Calculated properties

Task: estimate the transition-state theory on r²SCAN+rVV10 result for the reaction [C4H9S]* + Zr(NMe2)4 → NMe2* + [C4H9S]Zr(NMe2)3 (Zr(NMe2)4 = tetrakis(dimethylamido)zirconium) at a full inhibitor layer of butanethiol (bound by BuSH → C4H9S* + ½ H2; 6.1 per nm²) on bare (110) face of tungsten (1.48 nm² cell, gas at 10 Pa) (remark: not checked against measurements; an inhibitor lifts off the surface, over an unknown barrier; from a constrained structure, not a true saddle; the final products' energy is unknown; with estimated vibrations).
Answer: lg(r_net / s⁻¹) per site, competing pathways excluded, T = 150 °C -95.1, lg(r_net / s⁻¹) per site, competing pathways excluded, T = 250 °C -78.3 and lg(r_net / s⁻¹) per site, competing pathways excluded, T = 350 °C -66.9

Q: What does transition-state theory on rev-vdW-DF2//r²SCAN+rVV10 give for the reaction [C6H6N]* + Ta(NtBu)(NMe2)3 → NMe2* + [C6H6N]Ta(NtBu)(NMe2)2 (Ta(NtBu)(NMe2)3 = (tert-butylimido)tris(dimethylamido)tantalum) at a full inhibitor layer of aniline (bound by aniline → C6H6N* + ½ H2; 5.4 per nm²), less one molecule per cell, on bare (111) face of copper (1.48 nm² cell, gas at 10 Pa) (remark: not checked against measurements; a surface atom is drawn up, over an unknown barrier; no saddle was found; the products lie above the transition state; with estimated vibrations)?
A: The lg(r_net / s⁻¹) per site, competing pathways excluded, T = 150 °C is -18.6, the lg(r_net / s⁻¹) per site, competing pathways excluded, T = 250 °C is -14.7 and the lg(r_net / s⁻¹) per site, competing pathways excluded, T = 350 °C is -12.0.

Q: What does transition-state theory on ωB97M-V//r²SCAN+rVV10 give for the reaction O-H* + HfCl4 → O-HfCl3* + HCl at a full inhibitor layer of methanethiol (bound by MeSH + OH* → CH3S* + H2O; 3.3 per nm²), less one molecule per cell, on amorphous HfO2 with 6.7×10¹⁴ OH/cm² (1.19 nm² cell, gas at 10 Pa) (remark: not checked against measurements; from a constrained structure, not a true saddle; one patch of a glass that a learned potential made; with estimated vibrations)?
A: The lg(r_net / s⁻¹) per site, competing pathways excluded, T = 150 °C is -0.5, the lg(r_net / s⁻¹) per site, competing pathways excluded, T = 250 °C is 2.0 and the lg(r_net / s⁻¹) per site, competing pathways excluded, T = 350 °C is 3.5.

Q: What does transition-state theory on optB88-vdW//r²SCAN+rVV10 give for the reaction O-[C3H9Si]* + Hf(NMe2)4 → O-Hf(NMe2)3* + [C3H9Si]NMe2 (Hf(NMe2)4 = tetrakis(dimethylamido)hafnium) at a full inhibitor layer of (dimethylamino)trimethylsilane (bound by SiMe3(NMe2) + H* → SiC3H9* + C2H7N; 3.3 per nm²) on Si0.5Ge0.5(100) with OH on each dimer's Si and H on its Ge, on alternate sides of the row (1.22 nm² cell, gas at 10 Pa) (remark: not checked against measurements; from a constrained structure, not a true saddle; one random arrangement of the alloy; the final products' energy is unknown; with estimated vibrations)?
A: The lg(r_net / s⁻¹) per site, competing pathways excluded, T = 150 °C is -37.7, the lg(r_net / s⁻¹) per site, competing pathways excluded, T = 250 °C is -31.7 and the lg(r_net / s⁻¹) per site, competing pathways excluded, T = 350 °C is -27.6.

Q: What does transition-state theory on r²SCAN+rVV10 give for the reaction Ru(CO)3(tmm·H)* + H2 → RuH(CO)3(tmm·H)* + H* (with that H on an atom that held the fragment) on TiN(111), with a full layer of O in the places of the next N, and H on one O in three, carrying the product of O-H* + Ru(tmm)(CO)3 → O-Ru(CO)3(tmm·H)* (0.93 nm² cell, gas at 10 Pa) (remark: not checked against measurements; a by-product's leaving isn't counted; a product has no bond to the surface, and might desorb; from a constrained structure, not a true saddle; other bonds change too; the precursor's own reaction is doubtful; the product can fall back, so it assumes a further step that takes 1 s; the reference surface relaxed to a lower form; with estimated vibrations)?
A: The lg(r_net / s⁻¹) per site, competing pathways excluded, T = 150 °C is -6.8, the lg(r_net / s⁻¹) per site, competing pathways excluded, T = 250 °C is -7.5, the lg(r_net / s⁻¹) per site, competing pathways excluded, T = 350 °C is -8.0 and the lg(r_net / s⁻¹) per site, competing pathways excluded, T = 450 °C is -8.3.

Task: estimate the transition-state theory on optB88-vdW//r²SCAN+rVV10 result for the reaction HfCl4 → HfCl3* + Cl* at a full inhibitor layer of (dimethylamino)trimethylsilane (bound by SiMe3(NMe2) → SiC5H14N* + ½ H2; 2.0 per nm²) on bare (111) face of rhodium (0.99 nm² cell, gas at 10 Pa) (remark: not checked against measurements; from a constrained structure, not a true saddle; its electronic state is in doubt; r2SCAN+rVV10's magnetism here may be an artefact; the inhibitors move aside, over an unknown barrier; the product can fall back, so it assumes a further step that takes 1 s; the rate leaves out the wait in a deeper state, so may be far too fast; the top may be a constrained point on the way into the layer; with estimated vibrations).
Answer: lg(r_net / s⁻¹) per site, competing pathways excluded, T = 150 °C -1.1, lg(r_net / s⁻¹) per site, competing pathways excluded, T = 250 °C -3.3 and lg(r_net / s⁻¹) per site, competing pathways excluded, T = 350 °C -4.8

Q: What does transition-state theory on optB88-vdW//r²SCAN+rVV10 give for the reaction Ru(EtCp)2 → C14H17Ru* + H* (by C-H scission, with the H going to the surface's O; Ru(EtCp)2 = bis(ethylcyclopentadienyl)ruthenium) at a full inhibitor layer of aniline (bound by aniline → C6H6N* + ½ H2; 4.0 per nm²) on Ru(0001) with a (2×2) overlayer of 0.25 ML O in hcp hollow sites (1.76 nm² cell, gas at 10 Pa) (remark: not checked against measurements; the inhibitors move aside, over an unknown barrier; the product can fall back, so it assumes a further step that takes 1 s; with estimated vibrations)?
A: The lg(r_net / s⁻¹) per site, competing pathways excluded, T = 150 °C is -27.4, the lg(r_net / s⁻¹) per site, competing pathways excluded, T = 250 °C is -24.9 and the lg(r_net / s⁻¹) per site, competing pathways excluded, T = 350 °C is -23.1.

Task: estimate the transition-state theory on HSE06-D3(BJ)//r²SCAN+rVV10 result for the reaction Ru(acac)2(CO)2 → Ru(acac)2(CO)* + CO (Ru(acac)2(CO)2 = bis(acetylacetonato)dicarbonylruthenium) on a-Si3N4 with 4.3 NH2/nm² and 4.3 NH/nm² (2.33 nm² cell, gas at 10 Pa) (remark: r2SCAN+rVV10 missed its lab check on sticking probabilities; its edge-sharing tetrahedra may be unusually reactive; one patch of a glass that a learned potential made; the saddle may be that of another motion; the slab has a lower form; with estimated vibrations).
Answer: lg(r_net / s⁻¹) per site, competing pathways excluded, T = 150 °C -12.6, lg(r_net / s⁻¹) per site, competing pathways excluded, T = 250 °C -11.1, lg(r_net / s⁻¹) per site, competing pathways excluded, T = 350 °C -10.0 and lg(r_net / s⁻¹) per site, competing pathways excluded, T = 450 °C -9.3

Task: estimate the transition-state theory on ωB97M-V//r²SCAN+rVV10 result for the reaction O-H* + CCTBA → O-Co2(CO)6(C6H10·H)* (CCTBA = dicobalt hexacarbonyl tert-butylacetylene) at a full inhibitor layer of (dimethylamino)trimethylsilane (bound by SiMe3(NMe2) + H* → SiC3H9* + C2H7N; 2.8 per nm²), less one molecule per cell, on amorphous SiO2 with 4.1×10¹⁴ OH/cm² (1.45 nm² cell, gas at 10 Pa) (remark: not checked against measurements; its electronic state is in doubt; no saddle was found; one patch of a glass that a learned potential made; the product can fall back, so it assumes a further step that takes 1 s; the products lie above the transition state; the slab has a lower form; with estimated vibrations).
Answer: lg(r_net / s⁻¹) per site, competing pathways excluded, T = 150 °C -25.2, lg(r_net / s⁻¹) per site, competing pathways excluded, T = 250 °C -23.6 and lg(r_net / s⁻¹) per site, competing pathways excluded, T = 350 °C -22.4

Q: What does transition-state theory on r²SCAN+rVV10 give for the reaction Hf(NMe2)4 → C8H23HfN4* + H* (by C-H scission; Hf(NMe2)4 = tetrakis(dimethylamido)hafnium) at a full inhibitor layer of butylphosphonic acid (bound by BuPO3H2 → PC4H10O3* + H*; 3.8 per nm²), less one molecule per cell, on bare C54-phase TiSi2(001) (1.57 nm² cell, gas at 10 Pa) (remark: not checked against measurements; assumes that the H is carried off; the slab has a lower form; with estimated vibrations)?
A: The lg(r_net / s⁻¹) per site, competing pathways excluded, T = 150 °C is -8.0, the lg(r_net / s⁻¹) per site, competing pathways excluded, T = 250 °C is -7.9 and the lg(r_net / s⁻¹) per site, competing pathways excluded, T = 350 °C is -7.7.

Q: What does transition-state theory on r²SCAN+rVV10 give for the reaction O-[C4H12NSi]* + Mo(NtBu)2(NMe2)2 → O-Mo(NtBu)2(NMe2)* + [C4H12NSi]NMe2 (Mo(NtBu)2(NMe2)2 = bis(tert-butylimido)bis(dimethylamido)molybdenum) at a full inhibitor layer of bis(dimethylamino)dimethylsilane (bound by SiMe2(NMe2)2 + H* → SiC4H12N* + C2H7N; 1.8 per nm²), less one molecule per cell, on amorphous Al2O3 with 7.2×10¹⁴ OH/cm² (1.11 nm² cell, gas at 10 Pa) (remark: not checked against measurements; an unconfirmed saddle; crowded by its periodic images; one patch of a glass that a learned potential made; other bonds change too; the slab has a lower form; with estimated vibrations)?
A: The lg(r_net / s⁻¹) per site, competing pathways excluded, T = 150 °C is -11.5, the lg(r_net / s⁻¹) per site, competing pathways excluded, T = 250 °C is -10.6 and the lg(r_net / s⁻¹) per site, competing pathways excluded, T = 350 °C is -9.9.